compound; symmetry; system; method; remark; result
amorphous HfO2 with 6.7 OH per nm²; -; reaction EtI → I* + C2H5* (EtI = iodoethane), 1.19 nm² cell, gas at 10 Pa; transition-state theory on HSE06-D3(BJ)//r²SCAN+rVV10; "r2SCAN+rVV10 missed its lab check on sticking probabilities; one patch of a glass that a learned potential made; the product can fall back, so it assumes a further step that takes 1 s; with estimated vibrations"; "log10 of the site-normalized net reaction rate in s⁻¹ at 150 °C, with competing channels neglected -3.3; log10 of the site-normalized net reaction rate in s⁻¹ at 250 °C, with competing channels neglected -2.5; log10 of the site-normalized net reaction rate in s⁻¹ at 350 °C, with competing channels neglected -2.0; log10 of the site-normalized net reaction rate in s⁻¹ at 450 °C, with competing channels neglected -2.0"
bixbyite diindium trioxide; Ia3̄; point defect Mn_In, in its lowest form at each charge; DD-r²SCAN; "its two charges lie on unlike sites or axes; not checked against measurements"; "(+/0) defect level above the top of the valence band 2.25 eV; pressure coefficient of ε(+1/0) − EV 30 meV/GPa; shift per unit pressure of the (+1/0) trap depth measured from the conduction band edge, EC − ET 6 meV/GPa"